DFT results

Compound, Space group, Method, Index of refraction at 589 nm for light polarized perpendicular to the c-axis, nc(589 nm)
YAgCdF6, P42nm, r²SCAN shifted to the HSE06 gap, 1.51, 1.54